Computed values

tetragonal Er2CuO4 in I4/mmm / DFT-PBEsol / magnetic moment 0.9 μ_B/atom
orthorhombic Ti2FeIr2PdZnGa in I212121, ε_[100] = +1.2%, uniaxial / vdW-DF2 / magnetic moment 0.0 μ_B/atom
rhombohedral MnCr2SiSe6 in R3, -2% biaxial strain parallel to (0001) / DFT-r2SCAN / magnetic moment 1.1 μ_B/atom
hexagonal UHg2 in P6/mmm, +1.2% biaxial strain parallel to (0001) / DFT-PBEsol / magnetic moment 1.1 μ_B/atom
rhombohedral Co3Ni2Cu2 in R3m, 3 GPa / MS-B86bl / magnetic moment 0.9 μ_B/atom
triclinic C4H10Br2CuN10 in P-1 / HSE06+D3(BJ) / magnetic moment 0.0 μ_B/atom
RbCoGaF6 in P312 / DFT-r2SCAN / magnetic moment 0.3 μ_B/atom
Hf2CrPt in P4/mmm / OFR2 / magnetic moment 0.2 μ_B/atom
hexagonal Ti3Co13 in P-6m2, 8 GPa / DFT-r2SCAN (remark: doubtful) / magnetic moment 1.0 μ_B/atom
rhombohedral W2RuCo3 in R-3m / DFT-PBEsol (remark: doubtful: two programs disagree under PBEsol) / magnetic moment 0.1 μ_B/atom
monoclinic Ca2RhAlO6 in C2/m / HSEsol / magnetic moment 0.2 μ_B/atom
2H delafossite CuCrO2, AFM ↑↓↑↓ / WC / magnetic moment 0.0 μ_B/atom